Computed values

According to SevenNet-l3i5 (machine-learned potential), orthorhombic Ga1 In2 N4 Sc1 [Cmmm, orthorhombic] has a formation enthalpy of -0.29 eV per atom.
At the r2SCAN level, tetragonal As3 Ba2 Pd2 Pt2 [I-4m2, tetragonal] (on the lattice of Ba2Pt2Pd2P3) shows a mean nearest-neighbour distance of 2.627 Å and an average distance from the As site to its first coordination shell of 2.538 Å.
According to SCAN+rVV10, hexagonal Na1 Sb1 Sr1 [P6_3/mmc, hexagonal] has a cell volume per atom of 31.3 Å³/atom.
According to vdW-DF-C09, orthorhombic Hf1 In4 Rh6 Ti1 [Amm2, orthorhombic] (+2% biaxial strain in the (001) plane) has a density of electronic states g(E) within roughly 0.4 eV on either side of the Fermi level of 0.472 states/eV per atom.
At the LDA level, monoclinic C7H8P4Te [P2_1, monoclinic] shows a hole eff. mass (directional harmonic avg.) of 0.673 mₑ.
At the HSE06 level, rhombohedral As2 Cs2 Cu1 K1 Rb2 [R-3m, rhombohedral] (on the lattice of Cs2Rb2KCuSb2) shows a mean nearest-neighbour distance of 3.276 Å and an average distance from the As site to its first coordination shell of 2.402 Å.
At the r2SCAN level, Ti6SiC2 [P-6] shows a cell volume per atom of 12.9 Å³/atom.
According to WC, cubic Al1 O6 Pb2 Ta1 [Fm-3m, cubic] has an effective mass of electrons of 0.26 mₑ.
At the PBEsol level, Ta2Co7 [C2/m] (on the lattice of Hf2Co7) shows a computed Eg of 0.00 eV.
According to r²SCAN+D3(BJ), rhombohedral Sb4 Se3 [R-3m, rhombohedral] (+1.5% biaxial strain in the (0001) plane) (remark: doubtful: the gap is so narrow that the bands may be crossed or inverted) has a computed Eg of 0.08 eV.
At the PET-OMat-S (machine-learned potential) level, CoRu2Ag [P4/mmm] shows a formation enthalpy of 0.41 eV per atom.
At the PBEsol level, tetragonal Ir2 Ru1 Zr1 [P4/mmm, tetragonal] (remark: without LO-TO splitting) shows a highest-frequency Γ mode without LO–TO splitting of 225 1/cm.
At the PET-OMat-S (machine-learned potential) level, monoclinic Hf5 N4 Sc1 [C2/m, monoclinic] shows a min. optical phonon freq. at Γ (imag. as negative) of 92.15 1/cm.
At the PBEsol level, NiCuPt [Imma] (at 4.5 GPa) shows a density of electronic states g(E) within roughly 0.2 eV on either side of the Fermi level of 1.228 states/eV per atom, a degree of spin polarisation around EF of -55.97 % and a maximum site-projected spin moment of 0.461 μ_B.
As measured, unstrained O2 Si1 (quartz, P3121) has a band gap of 9.0 eV (approximate). According to LDA, cubic O2 Si1 [Fd-3m, cubic] (+4.5% uniaxial strain along [111]) has a computed Eg of 5.00 eV.
At the EV93 level, Pb5CdSe6 [C2/m] (remark: doubtful) shows an effective mass of electrons of 0.25 mₑ.